{"formula": "the product complex of the gas-phase ligand exchange Hf(N(CH3)2)4 + Al(CH3)3 → Hf(N(CH3)2)3(CH3) + Al(N(CH3)2)(CH3)2", "case": "singlet", "xc": "PW6B95-D3(BJ)//ωB97X-D3(BJ)", "remark": "not checked against measurements", "enthalpy at 298 K relative to the separated reactants [kJ/mol]": -163.0}
{"formula": "gas-phase adduct of CoCl2 with HCOOH preceding protonolysis to Co(HCOO)Cl and HCl", "case": "spin multiplicity 4", "xc": "PW6B95-D3(BJ)//ωB97X-D3(BJ)", "remark": "not checked against measurements", "enthalpy at 298 K relative to the separated reactants [kJ/mol]": -97.9}
{"formula": "precursor complex in the gas-phase ligand metathesis of SiF3CH3 with Al(CH3)3 giving SiF2(CH3)2 and Al(CH3)2F", "case": "calculated as a singlet", "xc": "PW6B95-D3(BJ)//ωB97X-D3(BJ)", "remark": "not checked against measurements", "enthalpy at 298 K relative to the separated reactants [kJ/mol]": -28.3}
{"formula": "the reactant complex of the gas-phase protolysis Cu(hfac)(vtms) + H2O2 → Cu(vtms)(OOH) + Hhfac", "case": "singlet; Hhfac: hexafluoroacetylacetone (enol), hfac: hexafluoroacetylacetonate, vtms: vinyltrimethylsilane, SiC5H12", "xc": "r²SCAN-D4//ωB97X-D3(BJ)", "remark": "not checked against measurements", "enthalpy at 298 K relative to the separated reactants [kJ/mol]": -35.5}
{"formula": "intermediate in the gas-phase exchange of ligands between NbI5 and BCl3 to give NbClI4 and BCl2I", "case": "total spin 0, having both the existing and the new bonds", "xc": "ωB97M-V//ωB97X-D3(BJ)", "remark": "not checked against measurements", "enthalpy at 298 K relative to the separated reactants [kJ/mol]": 8.5}
{"formula": "product complex of the gas-phase ligand exchange BBr3 + Al(N(CH3)2)3 → BBr2N(CH3)2 + Al(N(CH3)2)2Br", "case": "calculated as a singlet", "xc": "PW6B95-D3(BJ)//ωB97X-D3(BJ)", "remark": "not checked against measurements", "enthalpy at 298 K relative to the separated reactants [kJ/mol]": -306.5}
{"formula": "product complex of the gas-phase protolysis Ni(CH2CHCH2)Cp + CH3CH(CH3)OH → Ni(CH3CH(CH3)O)Cp + CH3CHCH2", "case": "calculated as a singlet", "xc": "r²SCAN-D4//ωB97X-D3(BJ)", "remark": "not checked against measurements", "enthalpy at 298 K relative to the separated reactants [kJ/mol]": -11.1}
{"formula": "the reactant complex of the gas-phase protolysis Ir(hfac)(CO)2 + HCOOH → Ir(HCOO)(CO)2 + Hhfac", "case": "singlet; Hhfac: hexafluoroacetylacetone (enol), hfac: hexafluoroacetylacetonate", "xc": "PBE0-D3(BJ)//ωB97X-D3(BJ)", "remark": "not checked against measurements", "enthalpy at 298 K relative to the separated reactants [kJ/mol]": 4.1}